Relaxed structures from a DFT study of the etch step (*O)SiF3 + HF(g) + MeOH(g) → *OH + CH3OH(g) + SiF4(g) (HF breaking the last Si-O back bond, with MeOH as the proton's relay; once the site has reacted with 2 HF) on α-cristobalite SiO2(101) with 4.9 single silanols per nm²

They can include metastable forms, forms that only their symmetry keeps from distorting, and reference structures, such as a clean host or a free molecule. Many lattices were held, and may come from another functional. Learned potentials proposed many of the starting structures, and made any amorphous part.

A slab (1 C, 4 F, 22 H, 64 O and 32 Si atoms), relaxed in r2SCAN+rVV10 with the first 40 atoms held:
123
Lattice="12.8567 0 0 -2.0524 12.6918 0 0 0 25" pbc="T T F"
H 7.08 2.814 6
H 3.353 5.987 6
H -0.375 9.16 6
H 8.755 12.333 6
H 1.73 0.184 6.474
H 10.859 3.357 6.474
H 7.132 6.53 6.474
H 3.405 9.703 6.474
O 5.86 1.102 7.332
O 2.133 4.275 7.332
O 11.262 7.448 7.332
O 7.535 10.621 7.332
Si 6.589 2.542 7.355
Si 2.862 5.715 7.355
Si -0.866 8.888 7.355
Si 8.264 12.061 7.355
Si 2.254 0.295 7.843
O 9.267 0.518 7.774
Si 11.383 3.467 7.843
O 5.539 3.691 7.774
Si 7.656 6.64 7.843
O 1.812 6.864 7.774
Si 3.929 9.813 7.843
O 10.941 10.037 7.774
O 0 2.816 7.898
O 9.129 5.989 7.898
O 5.402 9.162 7.898
O 1.675 12.335 7.898
Si 5.232 0.017 8.345
O 2.383 1.84 8.29
Si 1.505 3.19 8.345
O 11.512 5.013 8.29
Si 10.634 6.363 8.345
O 7.785 8.186 8.29
Si 6.907 9.536 8.345
O 4.058 11.358 8.29
O 7.806 2.577 8.414
O 4.078 5.75 8.414
O 0.351 8.923 8.414
O 9.481 12.096 8.414
Si 9.111 1.725 8.838
Si 10.778 11.238 8.846
O 10.408 2.683 8.864
Si 5.379 4.892 8.851
O 6.681 5.847 8.865
Si 1.651 8.064 8.852
O 2.954 9.019 8.865
O -0.774 12.191 8.867
O 1.508 3.843 9.817
O 10.649 7.011 9.823
O 6.93 10.139 9.843
O 5.253 0.626 9.854
O 8.956 1.135 10.331
O 5.193 4.293 10.339
O 1.452 7.469 10.34
O 10.545 10.656 10.333
O 0.03 2.204 11.247
O 9.106 5.415 11.227
Si 4.519 0.472 11.29
Si 0.817 3.622 11.251
Si 9.945 6.799 11.252
O 5.488 8.453 11.269
Si 6.203 9.904 11.269
O 1.704 11.734 11.323
O 3.421 1.667 11.48
O -0.209 4.832 11.56
O 8.955 8.035 11.57
O 5.097 11.027 11.597
Si 9.43 1.416 11.848
H 5.448 11.901 11.837
Si 5.648 4.486 11.881
Si 1.918 7.694 11.876
Si 11.049 10.88 11.853
O 9.562 2.995 12.149
O 7.125 3.877 12.14
O 3.379 7.064 12.134
O -0.357 10.223 12.059
O 10.865 0.774 12.215
O 2.035 9.262 12.226
O -1.665 12.449 12.206
Si 8.661 4.323 12.347
O 5.759 6.044 12.271
Si 12.432 1.139 12.386
O 1.965 3.662 12.39
O 11.088 6.794 12.4
Si 4.928 7.424 12.398
O 7.373 9.988 12.416
Si 1.177 10.622 12.377
H 6.463 0.818 12.518
O 5.505 0.653 12.566
O 8.273 0.67 12.718
Si 3.273 2.747 12.685
Si -0.431 5.939 12.725
Si 8.72 9.137 12.729
O 4.581 3.694 12.802
O 0.841 6.93 12.821
O 9.977 10.151 12.829
H 8.528 0.19 13.555
O 8.907 4.954 13.828
O -0.146 1.771 13.86
O 5.117 8.059 13.879
O 1.27 11.192 13.896
H 0.786 1.762 14.138
O 2.887 2.034 14.099
H 9.827 4.932 14.134
O -0.781 5.202 14.138
H 6.789 10.971 14.149
H 6.02 8.088 14.219
O 8.391 8.432 14.161
H -0.321 4.38 14.341
H 2.137 11.091 14.302
H 8.834 7.603 14.374
H 3.462 1.35 14.459
O 6.769 11.761 14.714
H 8.855 11.973 14.656
F 4.026 11.452 14.822
F 7.019 1.194 15.16
C 8.04 11.874 15.377
Si 6.195 0.014 15.754
H 10.046 0.08 15.993
F 4.725 0.529 15.976
H 8.213 11.002 16.012
F 4.742 12.284 17.131

A slab (1 C, 4 F, 22 H, 64 O and 32 Si atoms), relaxed in r2SCAN+rVV10 with the first 40 atoms held:
123
Lattice="12.8567 0 0 -2.0524 12.6918 0 0 0 25" pbc="T T F"
H 7.08 2.814 6
H 3.353 5.987 6
H -0.375 9.16 6
H 8.755 12.333 6
H 1.73 0.184 6.474
H 10.859 3.357 6.474
H 7.132 6.53 6.474
H 3.405 9.703 6.474
O 5.86 1.102 7.332
O 2.133 4.275 7.332
O 11.262 7.448 7.332
O 7.535 10.621 7.332
Si 6.589 2.542 7.355
Si 2.862 5.715 7.355
Si -0.866 8.888 7.355
Si 8.264 12.061 7.355
Si 2.254 0.295 7.843
O 9.267 0.518 7.774
Si 11.383 3.467 7.843
O 5.539 3.691 7.774
Si 7.656 6.64 7.843
O 1.812 6.864 7.774
Si 3.929 9.813 7.843
O 10.941 10.037 7.774
O 0 2.816 7.898
O 9.129 5.989 7.898
O 5.402 9.162 7.898
O 1.675 12.335 7.898
Si 5.232 0.017 8.345
O 2.383 1.84 8.29
Si 1.505 3.19 8.345
O 11.512 5.013 8.29
Si 10.634 6.363 8.345
O 7.785 8.186 8.29
Si 6.907 9.536 8.345
O 4.058 11.358 8.29
O 7.806 2.577 8.414
O 4.078 5.75 8.414
O 0.351 8.923 8.414
O 9.481 12.096 8.414
Si 1.647 8.065 8.846
Si 10.783 11.24 8.849
Si 9.102 1.719 8.864
O 10.409 2.67 8.867
Si 5.372 4.89 8.854
O 6.681 5.841 8.865
O 2.959 9.017 8.874
O -0.772 12.193 8.865
O 5.268 0.647 9.826
O 1.554 3.861 9.808
O 10.708 7.019 9.815
O 6.914 10.12 9.857
O 5.136 4.306 10.341
O 1.406 7.489 10.33
O 10.582 10.675 10.347
O 8.919 1.189 10.396
O 0.144 2.173 11.203
O 9.159 5.437 11.186
O 1.832 11.591 11.197
Si 4.588 0.365 11.261
Si 0.914 3.599 11.26
Si 10.046 6.791 11.261
O 5.643 8.261 11.27
Si 6.278 9.748 11.293
O 3.476 1.497 11.57
O -0.117 4.784 11.616
O 9.066 8.037 11.577
H 4.213 10.445 11.68
O 5.108 10.81 11.714
Si 1.951 7.658 11.842
Si 9.482 1.49 11.884
O 7.172 3.802 11.946
Si 5.665 4.384 11.869
O 3.414 6.988 11.948
Si -1.75 10.895 11.863
O -0.292 10.228 12.05
O 10.924 0.812 12.107
O 9.623 3.067 12.219
O 2.128 9.224 12.235
O -1.602 12.459 12.234
Si 8.65 4.367 12.28
Si 1.252 10.59 12.345
H 4.449 12.653 12.313
O 5.687 0.472 12.44
Si 12.485 1.151 12.352
O 2.091 3.596 12.369
O 5.743 5.904 12.406
O 11.184 6.727 12.4
Si 4.938 7.297 12.391
O 7.447 9.912 12.422
Si 3.335 2.625 12.728
O 4.688 3.507 12.811
Si -0.332 5.893 12.784
O 0.91 6.933 12.832
Si 8.839 9.103 12.767
O 10.033 10.187 12.843
O 8.462 0.828 12.987
O 8.739 5.165 13.698
O -0.166 1.842 13.811
O 1.413 11.277 13.805
O 5.054 7.962 13.855
H 6.666 10.581 13.87
O 2.93 1.915 14.137
H 4.457 8.688 14.11
H 0.741 1.838 14.157
H -0.576 4.232 14.25
O -0.482 5.191 14.228
H 8.64 7.419 14.21
O 8.681 8.385 14.202
H 2.269 11.096 14.234
H 3.294 1.034 14.298
Si 8.133 1.131 14.526
H 8.516 4.656 14.484
F 3.895 10.314 14.538
H 4.857 10.661 14.571
O 6.201 10.974 14.639
F 7.931 2.692 14.729
F 6.808 0.49 15.051
F 9.327 0.756 15.473
H 6.668 9.376 15.904
C 6.788 10.459 15.857
H 7.845 10.722 15.889
H 6.264 10.942 16.681

A slab (1 C, 4 F, 22 H, 64 O and 32 Si atoms), relaxed in r2SCAN+rVV10 with the first 40 atoms held:
123
Lattice="12.8567 0 0 -2.0524 12.6918 0 0 0 25" pbc="T T F"
H 7.08 2.814 6
H 3.353 5.987 6
H -0.375 9.16 6
H 8.755 12.333 6
H 1.73 0.184 6.474
H 10.859 3.357 6.474
H 7.132 6.53 6.474
H 3.405 9.703 6.474
O 5.86 1.102 7.332
O 2.133 4.275 7.332
O 11.262 7.448 7.332
O 7.535 10.621 7.332
Si 6.589 2.542 7.355
Si 2.862 5.715 7.355
Si -0.866 8.888 7.355
Si 8.264 12.061 7.355
Si 2.254 0.295 7.843
O 9.267 0.518 7.774
Si 11.383 3.467 7.843
O 5.539 3.691 7.774
Si 7.656 6.64 7.843
O 1.812 6.864 7.774
Si 3.929 9.813 7.843
O 10.941 10.037 7.774
O 0 2.816 7.898
O 9.129 5.989 7.898
O 5.402 9.162 7.898
O 1.675 12.335 7.898
Si 5.232 0.017 8.345
O 2.383 1.84 8.29
Si 1.505 3.19 8.345
O 11.512 5.013 8.29
Si 10.634 6.363 8.345
O 7.785 8.186 8.29
Si 6.907 9.536 8.345
O 4.058 11.358 8.29
O 7.806 2.577 8.414
O 4.078 5.75 8.414
O 0.351 8.923 8.414
O 9.481 12.096 8.414
Si 1.644 8.063 8.849
Si 10.782 11.238 8.849
Si 9.104 1.72 8.861
O 10.41 2.668 8.871
Si 5.377 4.894 8.855
O 6.679 5.85 8.863
O 2.955 9.013 8.866
O -0.774 12.194 8.863
O 5.272 0.604 9.85
O 1.546 3.872 9.804
O 10.686 7.06 9.794
O 6.946 10.126 9.85
O 1.384 7.48 10.329
O 10.566 10.671 10.342
O 8.91 1.168 10.393
O 5.19 4.321 10.352
O 9.12 5.47 11.123
H 5.49 11.973 11.075
O 0.133 2.199 11.204
Si 9.978 6.839 11.216
O 1.668 11.674 11.224
Si 4.514 0.398 11.27
Si 0.888 3.631 11.25
Si 6.241 9.908 11.285
O 5.411 8.532 11.35
O 3.511 1.651 11.499
O 8.991 8.075 11.54
O -0.161 4.811 11.581
O 5.242 11.169 11.553
Si 9.481 1.531 11.878
Si 5.668 4.521 11.89
Si 1.888 7.676 11.853
Si 11.063 10.901 11.866
O 3.346 7.007 12.001
O 10.919 0.854 12.115
O 9.624 3.116 12.138
O 7.166 3.952 12.099
O -0.358 10.215 12.095
O 2.038 9.239 12.232
O -1.627 12.469 12.21
Si 8.689 4.435 12.297
O 5.743 6.083 12.297
Si 12.485 1.17 12.352
O 2.047 3.662 12.378
O 11.12 6.792 12.355
Si 4.852 7.423 12.414
O 7.388 9.927 12.449
Si 1.186 10.611 12.363
O 5.552 0.476 12.51
H 4.093 12.411 12.62
Si 3.339 2.735 12.698
Si -0.424 5.926 12.729
O 4.646 3.682 12.821
O 0.846 6.92 12.836
Si 8.784 9.119 12.757
O 9.965 10.214 12.834
O 8.457 0.896 12.978
O 8.916 5.187 13.723
O -0.13 1.841 13.815
O 1.363 11.267 13.834
O 4.979 7.974 13.924
H 6.675 10.538 13.929
H 0.784 1.799 14.143
O 2.959 1.978 14.09
H 9.811 5.148 14.093
O -0.81 5.2 14.135
H 8.49 7.437 14.203
O 8.664 8.387 14.189
H 4.421 8.732 14.176
H 3.414 1.147 14.278
H -0.425 4.334 14.314
H 2.216 11.074 14.259
Si 8.133 1.185 14.523
F 3.885 10.38 14.506
H 4.867 10.685 14.585
O 6.196 10.943 14.683
F 7.934 2.726 14.756
F 6.814 0.495 15.007
F 9.324 0.755 15.452
C 6.727 10.429 15.925
H 6.588 9.348 15.975
H 7.786 10.676 15.995
H 6.179 10.925 16.724

A slab (1 C, 4 F, 22 H, 64 O and 32 Si atoms), relaxed in r2SCAN+rVV10 with the first 40 atoms held:
123
Lattice="12.8567 0 0 -2.0524 12.6918 0 0 0 25" pbc="T T F"
H 7.08 2.814 6
H 3.353 5.987 6
H -0.375 9.16 6
H 8.755 12.333 6
H 1.73 0.184 6.474
H 10.859 3.357 6.474
H 7.132 6.53 6.474
H 3.405 9.703 6.474
O 5.86 1.102 7.332
O 2.133 4.275 7.332
O 11.262 7.448 7.332
O 7.535 10.621 7.332
Si 6.589 2.542 7.355
Si 2.862 5.715 7.355
Si -0.866 8.888 7.355
Si 8.264 12.061 7.355
Si 2.254 0.295 7.843
O 9.267 0.518 7.774
Si 11.383 3.467 7.843
O 5.539 3.691 7.774
Si 7.656 6.64 7.843
O 1.812 6.864 7.774
Si 3.929 9.813 7.843
O 10.941 10.037 7.774
O 0 2.816 7.898
O 9.129 5.989 7.898
O 5.402 9.162 7.898
O 1.675 12.335 7.898
Si 5.232 0.017 8.345
O 2.383 1.84 8.29
Si 1.505 3.19 8.345
O 11.512 5.013 8.29
Si 10.634 6.363 8.345
O 7.785 8.186 8.29
Si 6.907 9.536 8.345
O 4.058 11.358 8.29
O 7.806 2.577 8.414
O 4.078 5.75 8.414
O 0.351 8.923 8.414
O 9.481 12.096 8.414
Si 1.646 8.065 8.849
Si 9.103 1.72 8.857
O 10.41 2.669 8.87
Si 5.373 4.892 8.854
O 6.683 5.837 8.864
O 2.957 9.013 8.866
Si 10.783 11.239 8.852
O -0.772 12.194 8.864
O 5.267 0.651 9.825
O 1.564 3.864 9.806
O 10.705 7.014 9.815
O 6.91 10.123 9.857
O 5.147 4.307 10.346
O 1.391 7.495 10.332
O 8.915 1.191 10.393
O 10.586 10.687 10.356
Si 4.577 0.324 11.245
O 0.178 2.146 11.185
O 9.107 5.47 11.183
O 1.826 11.567 11.209
Si 0.924 3.584 11.251
Si 10.037 6.8 11.261
O 5.708 8.221 11.267
Si 6.266 9.742 11.295
O 3.477 1.474 11.544
O -0.137 4.737 11.61
O 9.084 8.06 11.579
O 5.009 10.648 11.716
Si 1.94 7.636 11.847
Si 9.509 1.52 11.861
Si 5.656 4.384 11.88
O 3.417 6.99 11.911
Si -1.749 10.896 11.877
H 4.96 11.592 11.919
O 7.166 3.785 11.978
O 10.938 0.833 12.101
O -0.296 10.232 12.069
O 9.641 3.099 12.173
Si 8.647 4.381 12.276
O 2.067 9.177 12.312
O -1.596 12.459 12.26
O 5.743 0.331 12.391
H 6.345 1.085 12.397
Si 12.504 1.153 12.35
O 2.105 3.585 12.361
O 5.71 5.889 12.441
O 11.18 6.701 12.392
Si 4.934 7.308 12.376
O 7.443 9.913 12.427
Si 1.257 10.57 12.369
Si 3.33 2.59 12.712
O 4.706 3.444 12.798
Si -0.349 5.85 12.776
O 0.921 6.85 12.822
Si 8.834 9.116 12.774
O 10.026 10.202 12.855
O 8.477 0.884 12.98
O 8.747 5.157 13.702
O -0.157 1.871 13.8
O 5.016 7.984 13.839
O 1.43 11.315 13.803
H 6.562 10.486 13.868
O 2.927 1.859 14.11
H 4.381 8.681 14.079
H 3.222 0.943 14.222
H 0.744 1.839 14.161
H -0.508 4.173 14.233
O -0.548 5.136 14.211
H 8.633 7.422 14.213
O 8.683 8.387 14.207
H 2.258 11.078 14.263
H 8.709 4.619 14.498
Si 8.379 1.074 14.573
H 4.739 10.62 14.625
O 6.11 10.902 14.633
F 3.785 10.285 14.702
F 8.425 2.625 14.905
F 7.001 0.595 15.134
F 9.592 0.466 15.351
C 6.662 10.339 15.848
H 6.489 9.263 15.871
H 7.73 10.548 15.893
H 6.152 10.828 16.677
